DFT results

r²SCAN run on fluorite CaF2, substitutional P impurity at the F site finished: unpaired electrons (charge -2) = 0.0, local moment on the P atom (charge +1, in its PAW sphere) = 0.39 μB, local moment on the P atom (charge -1, in its PAW sphere) = 0.37 μB
r²SCAN run on wurtzite ZnO (P63mc), C on O's site (remark: the spin is unsure) finished: unpaired electrons (charge +4) = 0.0, unpaired electrons (charge +3) = 1, unpaired electrons (charge +1) = 3, unpaired electrons (charge 0) = 2, unpaired electrons (charge -1) = 1, local moment on the C atom (charge +3, in its PAW sphere) = 0.24 μB
r2SCAN+rVV10 run on GeAsSe (Pnna), Si on Se's site finished: unpaired electrons (charge +2) = 0.0, unpaired electrons (charge 0) = 0.0, unpaired electrons (charge -1) = 1, unpaired electrons (charge -2) = 0.0, local moment on the Si atom (charge -1, in its PAW sphere) = 0.14 μB
r2SCAN+rVV10 run on α-OSn (P4/nmm, tetragonal), As at an interstitial site (remark: a lower state may be missing; the spin is unsure) finished: unpaired electrons (charge 0) = 1, unpaired electrons (charge -1) = 0.0, local moment on the As atom (charge 0, in its PAW sphere) = 0.17 μB
r²SCAN run on ferroelectric LiNbO3 (R3c), Al on Nb's site finished: unpaired electrons (charge +4) = 0.0, unpaired electrons (charge +3) = 1, unpaired electrons (charge +2) = 0.0, unpaired electrons (charge +1) = 1, unpaired electrons (charge 0) = 0.0, unpaired electrons (charge -2) = 0.0
r2SCAN+rVV10 run on wurtzite CdS (P63mc), C on S's site (remark: the spin is unsure) finished: unpaired electrons (charge +3) = 1, unpaired electrons (charge 0) = 2, unpaired electrons (charge -1) = 1, unpaired electrons (charge -2) = 0.0, local moment on the C atom (charge +3, in its PAW sphere) = 0.22 μB, local moment on the C atom (charge 0, in its PAW sphere) = 0.67 μB
r2SCAN+rVV10 run on B3 AlSb, substitutional S impurity at the Sb site finished: unpaired electrons (charge +1) = 0.0, unpaired electrons (charge 0) = 1, local moment on the S atom (charge 0, in its PAW sphere) = 0.05 μB
r²SCAN run on monoclinic Ga2O3, substitutional Br impurity at the O site, on the 4i site with 3 Ga neighbours at a mean 1.91 Å finished: unpaired electrons (charge +2) = 1, unpaired electrons (charge +1) = 0.0, local moment on the Br atom (charge +2, in its PAW sphere) = 0.28 μB